Computed values

## SrSc2TiO6 [P-3m1, #164]
DFT (r2SCAN) results
E_f: -3.30 eV per atom

## CaThI2Br4 [C2]
rev-vdW-DF2 results
remark: doubtful: it includes the strain energy of another functional's geometry
E_f: -1.96 eV per atom

## ordered Mg0.5Zn0.5Se [Pmn2_1, #31]
hybrid DFT (HSE06) results
E_f: -1.05 eV per atom

## Nb4CP2N [P-3m1, #164]
r2SCAN+SOC results
remark: doubtful: it includes the strain energy of another functional's geometry
E_f: -0.96 eV per atom

## Sr2N2Cl [C2/c]
SG4 results
remark: doubtful: it includes the strain energy of another functional's geometry
E_f: -1.17 eV per atom

## Li2Ca2SbBi [P-6m2, #187]
rVV10 results
E_f: -0.85 eV per atom

## SbCu [P6_3/mmc, #194]
DFT (PBEsol) results
E_f: 0.00 eV per atom

## FeAuBi3 [P2_1/m, #11]
hybrid DFT (HSE06) results
E_f: 0.11 eV per atom

## ordered InSn0.5Ge0.5S2 [P2/m, #10]
DFT (PBEsol) results
E_f: -0.39 eV per atom

## AlGeTe3 [P-31m, #162]
r2SCAN+rVV10 results
E_f: -0.30 eV per atom

## SrCa2PbSe4 [P2/m, #10]
AM05 results
E_f: -1.63 eV per atom

## ordered Hg0.2Zn0.8Se0.2Te0.8 [R3m, #160]
DFT (LDA) results
E_f: -0.38 eV per atom

## ordered In0.5Al0.25Ga0.25P0.25As0.75 [Cm, #8]
hybrid DFT (HSE06) results
E_f: -0.44 eV per atom

## CdSiF6 [R-3, #148]
DFT (LDA) results
remark: doubtful: it includes the strain energy of another functional's geometry
E_f: -3.03 eV per atom

## LiNbO3-type zinc metatitanate
SOGGA results
E_f: -2.41 eV per atom
experiment: ZnTiO3 (R-3): formation enthalpy = -309.1 kcal/mol (298 K)

## Li2PdSb [F-43m, #216]
DFT (r2SCAN) results
E_f: -0.70 eV per atom

## ordered Al0.25Ga0.75Te [Pm-3m, #221]
DFT (PBEsol) results
E_f: -0.26 eV per atom

## tantalum(V) oxide [C2/m, #12]
hybrid DFT (HSE06) results
remark: doubtful: it includes the strain energy of another functional's geometry
E_f: -2.85 eV per atom
experiment: Ta2O5 (phase not stated): formation enthalpy = -2091.6 kJ/mol, or -3.0969 eV/atom (298 K)

## ZnSnSb2 [I-42d]
hybrid DFT (HSE06) results
E_f: -0.13 eV per atom

## BaSrLuAsO6 [F-43m]
DFT (LDA) results
E_f: -2.94 eV per atom

## Cs2KZrOCl5 [I4mm]
DFT (r2SCAN) results
E_f: -2.41 eV per atom

## Ag2HgGeSe4 [I-4, #82]
SCAN results
remark: doubtful: it includes the strain energy of another functional's geometry
E_f: -0.21 eV per atom

## Sc2ZnO4 [R3m]
MACE-MPA-0 (machine-learned potential) results
E_f: -2.99 eV per atom

## Ca2RhCuN [P4/mmm, #123]
r2SCAN+D3(BJ)-ATM results
E_f: -0.50 eV per atom

## ordered InP0.8Sb0.2 [R3m, #160]
hybrid DFT (HSE06) results
E_f: -0.27 eV per atom

## BaBi2O6 [P-31m, #162]
SevenNet-0 (machine-learned potential) results
E_f: -1.43 eV per atom

## Mg2Sc2Pt3 [R-3m, #166]
OFR2 results
remark: doubtful: it includes the strain energy of another functional's geometry
E_f: -1.01 eV per atom

## YPd6Ga [P4/mmm]
AM05 results
E_f: -0.66 eV per atom

## Ti2AgAl3 [P3m1, #156]
AM05 results
E_f: -0.11 eV per atom

## CaTi2N3 [Immm, #71]
DFT (r2SCAN) results
E_f: -1.72 eV per atom

## Fe5S4 [I4/m, #87]
vdW-DF-cx results
remark: doubtful: it includes the strain energy of another functional's geometry
E_f: -0.34 eV per atom

## Nb2Pb [I4/mmm]
PET-OMat-S (machine-learned potential) results
E_f: 0.16 eV per atom